First-principles data

## Ga2NSb [No. 156], strained +4.5% in shear between [1-100] and [0001]
PBEsol results
average nearest-neighbour interatomic distance: 2.154 Å
shortest bond length from N to its first coordination sphere: 1.950 Å
d_max from N to its first coordination shell: 2.101 Å

## Cd5ZnS3Se3 [No. 156]
Stillinger-Weber (force field) results
cell volume per atom: 25.3 Å^3/atom

## Co2Pt2Ni3 [C2/m]
EAM (force field) results
cell volume per atom: 11.8 Å^3/atom

## Pd3Fe7 [C2/m]
PBEsol results
theoretical density: 9.415 g cm⁻³
average nearest-neighbour interatomic distance: 2.563 Å
unit-cell parameter a: 13.44 Å
lattice parameter b: 3.641 Å
unit cell dimension c: 5.229 Å
angle between the a and c axes of the conventional cell: 101.7 degrees

## BaMgAuSi2 [No. 119]
PBEsol results
K0: 71 GPa

## In2Al2P3Sb [Cm], on the lattice of Ga2Al2P3Sb
r2SCAN results
Debye temperature derived from elastic moduli: 330.1 K

## MgMnRu4Ga2 [No. 123], under 7.5 GPa pressure
r2SCAN+rVV10 results
total magnetic moment per atom: 0.18 Bohr magnetons per atom

## WSnO4 [No. 52], strained +4.5% in shear between [001] and [100]
HSE06 results
computed energy gap: 2.26 eV
experimental value: unstrained WSnO4 (α (orthorhombic), Pnna): band gap 1.7 eV (indirect, approximate)